Simulation summary

compound & space group & case & functional & remark & result \\
\hline
methylated amorphous SiO$_2$ as a model for SiOCH, with 2.8 Si–CH$_3$ nm⁻² and 1.4 OH nm⁻² & - & reaction O-H* + Ru(cymene)(chd) → O-Ru(chd)(cymene·H)* (Ru(cymene)(chd) = (1,3-cyclohexadiene)(p-cymene)ruthenium) at a full inhibitor layer of acetic acid (bound by AcOH + OH* → C2H3O2* + H2O; 0.7 per nm²), lateral cell area 1.45 nm², under 10 Pa of gas & transition-state theory on rev-vdW-DF2//r2SCAN+rVV10 & not checked against measurements; an unconfirmed saddle; one patch of a glass that a learned potential made; the slab may have a lower form; with estimated vibrations & log10 of the rate constant of the reaction from the adsorbed state in s⁻¹ (250 °C) -7.8 \\
gas-phase dissociation CuCl(vtms)⁻ → Cu(vtms)⁻ (as loosely held pieces) + Cl & - & vtms: vinyltrimethylsilane & ωB97M-V//ωB97X-D3(BJ) & not checked against measurements & dissociation energy at 0 K 4.93 eV \\
the gas-phase dissociative electron attachment e⁻ + IrH(PF3)4 → IrH(PF3)3 + PF3⁻ & - & - & ωB97M-V//ωB97X-D3(BJ) & not checked against measurements & thermochemical threshold energy at 0 K 2.22 eV \\
W at the symmetric tilt GB in hcp Ru with boundary plane (11$\bar{2}$3) and tilt axis [1$\bar{1}$00] & - & solute coverage 1.21 atoms/nm² & RPBE & the same calculation in r2SCAN missed its lab check & segregation energy from its most stable site in bulk Ru (negative if bound) (most stable site) -0.27 eV \\
a-In–Ga–Zn–O with cation ratio In:Ga:Zn = 1:1:2 & - & O atom (bonded to 1 Ga and 2 Zn at 1.80 to 1.97 Å), defect-free, melt-quenched sample 1 & r²SCAN & such values missed their lab check; a learned potential made the glass & quadrupole coupling C_Q of ¹⁷O 3.31 MHz; field-gradient asymmetry η 0.48 \\
slab model of the tetragonal HfO$_2$ (110) surface (P42/nmc, free-standing, 6 cation layers) & - & indices for (a, b, c) = (3.6, 3.6, 5.2) Å, 2 HCl(ads) per 26 Å² on each side & r2SCAN+rVV10 & not checked against measurements; it may have no barrier to the lower form; sensitive to the arrangement of H; only metastable; the k-mesh can miss a band edge & electron affinity (from the bulk band edge, mean of both faces) 3.74 eV \\
rocksalt titanium(III) nitride & Fm$\bar{3}$m & - & RPBE & not checked against measurements & Fermi surface area summed over both spins 49.9 Å⁻²; mean Fermi velocity 7.13 ×10⁵ m/s; density of states at the Fermi level 0.438 states/(eV atom) \\
Al-substituted rutile TiO$_2$ with interstitial hydrogen (8-f.u. supercell, 1 Al_Ti, 1 H_i) & - & pseudomorphic (110) film on MoO$_2$, lowest-energy arrangement identified, space group P1, parent rutile axes, a ≤ b, single-domain constant-strain response at 0 K & r2SCAN+rVV10 with PBEsol's Born charges and ε∞ & this method missed its lab check; undoped rutile TiO2 comes out much too soft & lowest principal static permittivity 32.4; middle principal static permittivity 49.7; highest principal static permittivity 67.8 \\
amorphous Ga-Zn-O with Ga:Zn = 1:1 & - & O atom (bonded to 1 Ga and 2 Zn; 3.43 Å from the defect) at an O vacancy (charge +2; the missing O was bonded to 2 Ga and 2 Zn; nearest metals Ga at 1.8 Å, Ga at 2.4 Å, Zn at 2.5 Å, Zn at 2.8 Å and Zn at 2.8 Å) & HSE06 on r2SCAN geometries & such values missed their lab check; a learned potential made the glass; includes a lasting rearrangement of the glass & quadrupole coupling C_Q of ¹⁷O -4.71 MHz \\
bare NiSi(010), in the setting Pnma, whose b is the shortest axis & - & surface Si atom (bonded to 4 Ni and Si, and to Al of the adsorbate; 0.1 Å above the adsorbate-free surface's top heavy atom) beside reacted AlMe2Cl (split into CH3AlCl (on Ni and Si) and CH3 (on Si)), coverage 0.89 per nm² & r2SCAN+rVV10 & the thin slab distorts; the surface is metastable, as it has a lower form; other products may be lower & shortest bond length Si-Ni 2.27 Å; longest bond length Si-Ni 2.52 Å; bond length Si-Si 2.52 Å; bond length Si-Al (to the adsorbate) 2.47 Å \\
neutral Zn atom interacting with a neutral Sr atom in vacuum & - & lowest-energy state found, with respect to the isolated atoms & scalar-relativistic PBE0 & not checked against measurements & interaction energy (1.2 Å apart) 56.42 eV; interaction energy (1.3 Å apart) 38.47 eV; interaction energy (1.4 Å apart) 26.72 eV; interaction energy (1.5 Å apart) 18.97 eV; interaction energy (1.6 Å apart) 13.80 eV; interaction energy (1.8 Å apart) 7.858 eV \\
rutile TiO2 with 2 Ca for Ti and 2 O vacancies in 8 formula units & - & lowest arrangement found, stress-free, space group Ima2, the ideal rutile cell's axes a ≤ b & r2SCAN+rVV10 & this method missed its lab check; the rutile cell is probably only metastable; the rutile cell is partly reconstructed; undoped rutile TiO2 comes out much too soft & soft-mode frequency along a 264 cm-1; soft-mode frequency along b 264 cm-1; soft-mode frequency along c 130 cm-1; soft-mode share of the ionic permittivity along a 0.11; soft-mode share of the ionic permittivity along b 0.11; soft-mode share of the ionic permittivity along c 0.36 \\
neutral Nb atom interacting with a neutral Ag atom in vacuum & - & lowest electronic state found, classical scattering, repulsive part of the potential, vs. center-of-mass energy & scalar-relativistic CCSD(T) & not checked against measurements & momentum-transfer cross section (at 100 eV) 4.80 Å²; momentum-transfer cross section (at 300 eV) 3.10 Å²; momentum-transfer cross section (at 1000 eV) 1.80 Å²; momentum-transfer cross section (at 3000 eV) 0.970 Å² \\
adsorbate-free TiN(100) paired with non-crystalline SiO$_2$ bearing 4.1 OH per square nanometre & - & initial uptake of (1-ethyl-1,4-cyclohexadiene)(ethylbenzene)ruthenium after the inhibitor bis(dimethylamino)dimethylsilane (100 Pa; a layer with a one-molecule gap in each cell wherever it stays), 10 Pa precursor partial pressure & transition-state theory on r2SCAN+rVV10 (no better than guessing on published processes) & this method missed its lab check on sticking probabilities; first steps on ideal surfaces, not a film's selectivity; one patch of a glass that a learned potential made; the limits are for a further step that takes 1 s or no time; the reference surface relaxed to a lower form; the slab has a lower form; this approach missed its lab check on selectivity; uptake on SiO2 is rough; uptake on TiN(100) is rough & lower limit of log10 of the uptake rate on TiN(100) over that on SiO2 (150 °C) 16.2; lower limit of log10 of the uptake rate on TiN(100) over that on SiO2 (250 °C) 13.4; lower limit of log10 of the uptake rate on TiN(100) over that on SiO2 (350 °C) 6.8; upper limit of log10 of the uptake rate on TiN(100) over that on SiO2 (150 °C) 19.9; upper limit of log10 of the uptake rate on TiN(100) over that on SiO2 (250 °C) 19.1; upper limit of log10 of the uptake rate on TiN(100) over that on SiO2 (350 °C) 13.9 \\
ZrO$_2$ in the monoclinic P21/c phase with cation-site fractions of 12.5% Gd and 6.25% Si and a compensating O-site vacancy fraction of 3.12% & - & stress-free, Zr$_{26}$Gd$_4$Si$_2$O$_{62}$ SQS supercell, one configuration & r²SCAN & - & mean static permittivity (at fixed strain) 19.9; lowest principal static permittivity (at fixed strain) 17.6; middle principal static permittivity (at fixed strain) 19.6; highest principal static permittivity (at fixed strain) 22.3 \\
gaseous Ag(dmae) & - & dmae: 2-dimethylaminoethoxo & ωB97M-V//PBE0-D3(BJ) & - & ground-state spin multiplicity 1 \\
amorphous InGaZnO4 (cooled at 3 K/ps) & - & O atom (bonded to 1 In and 2 Ga; 3.06 Å from the defect) at an O vacancy (charge +2; the missing O was bonded to 3 In and 1 Zn; nearest metals In at 2.2 Å, In at 2.3 Å, In at 2.6 Å, Zn at 2.7 Å and Ga at 3.1 Å) & r²SCAN & not checked against measurements; a learned potential made the glass; without the cell's charged background, about 0.2 eV higher per unit of positive charge; with the core hole its sign may differ & initial-state O 1s binding-energy shift (relative to its element's mean in the defect-free film) -0.12 eV; initial-state O 1s binding-energy shift (relative to the same atom without the defect) 0.29 eV \\
LaRh2Ge2 & I4/mmm & r2SCAN structure & PBEsol + Boltzmann transport with a constant relaxation time & the same calculation in r2SCAN missed its lab check on Hall coefficients for a constant mean free path; a component's sign depends on the scattering that is assumed; so anisotropic that a polycrystal's value can lie far from the mean & ordinary weak-field Hall coefficient at 295 K (negative if electron-like) (field along a) 4.70 ×10⁻¹⁰ m³/C; ordinary weak-field Hall coefficient at 295 K (negative if electron-like) (field along c) 2.27 ×10⁻¹⁰ m³/C; ordinary weak-field Hall coefficient at 295 K (negative if electron-like) (averaged over directions) 3.89 ×10⁻¹⁰ m³/C \\
Al$_5$Mo intermetallic & R$\bar{3}$c & antisite molybdenum on the aluminum sublattice (Mo$_\text{Al}$), 12-fold Wyckoff position with 3. symmetry & PBEsol + dilute-defect thermodynamics with r2SCAN vibrations & not checked against measurements & log10 of the equilibrium concentration per lattice site at 400 °C (stoichiometric crystal) -15.0; log10 of the equilibrium concentration per lattice site at 400 °C (0.2 at.% excess Al) -19.4; log10 of the equilibrium concentration per lattice site at 400 °C (0.2 at.% excess Mo) -3.1 \\
pseudomorphic Zn on monolayer MoS2 & - & 3 monolayers & r2SCAN+rVV10 & - & work function 4.48 eV; shortest distance from the first layer to substrate S 2.43 Å; Bader charge per atom of the first layer 0.18 e; magnitude of the top layer's Hirshfeld spin moment per atom 0.00 μB \\
fluorite calcium difluoride & - & silicon at the calcium position (Si$_\text{Ca}$) & r²SCAN & this charge state isn't settled & local moment on the Si atom (charge -1, in its PAW sphere) 0.26 μB; local moment on the Si atom (charge -3, in its PAW sphere) 0.25 μB \\
8-formula-unit perovskite CaTiO$_3$ cell containing 2 N in place of O and 1 vacant O site & - & lowest-energy config. found, stress = 0, SG P1, pseudocubic a ≤ b ≤ c, single domain, 0 K, const. strain & PBEsol & the same calculation in r2SCAN+rVV10 missed its lab check; the cell is polar, so this may be a frozen ferroelectric's response; r2SCAN+rVV10 overestimates undoped CaTiO3's permittivity & lowest principal static permittivity 103; middle principal static permittivity 132; highest principal static permittivity 183 \\
amorphous Al2O3 with 7.2 OH per nm² & - & MoCl5 adsorbed on a full inhibitor layer of methanesulfonic acid (bound by MeSO3H + OH* → CH3SO3* + H2O; 3.6 per nm²), less one molecule per cell,, 1.11 nm² cell, gas at 10 Pa & transition-state theory on r2SCAN+rVV10 & not checked against measurements; one patch of a glass that a learned potential made; the adsorbed precursor has a lower state, perhaps behind a barrier; the slab has a lower form; with estimated vibrations & log10 of the equilibrium fractional coverage by the intact molecule, ignoring reactions (400 °C) -4.9 \\
metathesis reaction SiH$_2$Cl$_2$ + Al(CH$_3$)$_3$ → SiH$_2$ClCH$_3$ + Al(CH$_3$)$_2$Cl in the gas phase & - & - & PW6B95-D3(BJ)//ωB97X-D3(BJ) & not checked against measurements & reaction enthalpy at 298 K -86.6 kJ/mol \\
pair of bare W(110) and, as its reference, amorphous SiO$_2$ with 4.1 OH/nm² & - & initial uptake of HfCl4 after the inhibitor benzaldehyde (100 Pa; a full layer wherever it stays), 10 Pa precursor partial pressure & transition-state theory on rev-vdW-DF2//r2SCAN+rVV10 (no better than guessing on published processes) & this method missed its lab check on sticking probabilities; first steps on ideal surfaces, not a film's selectivity; one patch of a glass that a learned potential made; the limits are for a further step that takes 1 s or no time; the slab has a lower form; this approach missed its lab check on selectivity; uptake on W(110) is rough & lower limit of log10 of the uptake rate on W(110) over that on SiO2 (150 °C) -2.3; lower limit of log10 of the uptake rate on W(110) over that on SiO2 (250 °C) -4.9; lower limit of log10 of the uptake rate on W(110) over that on SiO2 (350 °C) -6.3; upper limit of log10 of the uptake rate on W(110) over that on SiO2 (150 °C) 0.1; upper limit of log10 of the uptake rate on W(110) over that on SiO2 (250 °C) 0.4; upper limit of log10 of the uptake rate on W(110) over that on SiO2 (350 °C) 1.0 \\
the gas-phase ligand exchange SiH2I2 + AlCl3 → SiHClI2 + AlHCl2 & - & - & transition-state theory with Eckart tunneling on ωB97M-V//ωB97X-D3(BJ) & not checked against measurements & log10 of the reaction probability per collision (100 °C, high-pressure limit) -15.1; log10 of the reaction probability per collision (200 °C, high-pressure limit) -13.2; log10 of the reaction probability per collision (300 °C, high-pressure limit) -12.0; log10 of the reaction probability per collision (400 °C, high-pressure limit) -11.1 \\
pseudomorphic Pt/Au(111) & - & - & rev-vdW-DF2 & the same calculation in r2SCAN+rVV10 missed its lab check on wetting & energy per atom to add monolayer 1 from the unstrained bulk metal (negative if it wets) 0.46 eV; energy per atom to add monolayer 2 from the unstrained bulk metal 0.23 eV; energy per atom to add monolayer 3 from the unstrained bulk metal 0.01 eV; change in surface energy from the first monolayer, against the bulk metal 0.99 J/m²; energy per atom to bury the first monolayer under the substrate's top layer -0.31 eV \\
face-centred cubic Rh(111) / C / face-centred cubic Rh(111) stack with C at 12.4 × 10¹⁴ cm⁻² & - & listed from the bottom up, close-packed rows parallel, the two leads twinned & PBEsol + Landauer transport & the same calculation in r2SCAN missed its lab check on sharp joins of pure metals; an idealized interface; a lower structure may exist & specific resistance 0.612 fΩ m²; mean electron reflection probability 57.0 %; Landauer conductance per area 0.9311 ×10¹⁵ S/m² \\
the reaction SiF3* → SiF2* + F* on Si/Ti-terminated C54-TiSi2(131) (axes a < b < c) & - & - & RPBE//rev-vdW-DF2 & not checked against measurements & reaction energy (each species adsorbed separately) -0.53 eV \\
p(2×2)-O/Ir(111) (0.25 ML, fcc hollow) & - & surface Ir atom (bonded to 9 Ir, and to C of the adsorbate; 1.1 Å below the adsorbate-free surface's top heavy atom) beside the adsorbed product of the step Ru(EtCp)2 → C14H17Ru* + H* (Ru(EtCp)2 dissociates at a C-H bond of an ethyl's CH3), surface concentration Γ = 0.98 nm⁻² & RPBE ΔSCF on r2SCAN+rVV10 geometries & its lab check passed, but had no case like this; the product may have lower forms & core-level Ir 4f7/2 binding energy (from the Fermi level, calibrated to one measured line) 60.36 eV; core-level Ir 4f7/2 binding-energy shift (relative to the substrate's own line) -0.45 eV \\
surface reaction AlCl(ads) → Al(ads) + Cl(ads) on Ni(111) & - & - & r2SCAN+rVV10//rev-vdW-DF2 & this method puts whole depositions too far uphill & reaction energy (each species adsorbed separately) 0.47 eV \\
one Ti atom on free-standing pristine monolayer 1H-WS2 & - & - & rev-vdW-DF2 on r2SCAN+rVV10 geometries & not checked against measurements; a trap on the path costs more to leave; assumes that the spin changes freely & barrier to pass through the sheet from where it lands 2.82 eV \\